Calculated properties

Calculations on Ca2Fe2Ga2C (C2/m) with PBEsol (remark: doubtful) yield a cell angle beta (conventional cell) of 130.1 °.

With PBEsol, we obtain for Rb2AlGaS4 (C2) (remark: doubtful: the cell may not be fully relaxed) a cell angle beta (conventional cell) of 90.70 °.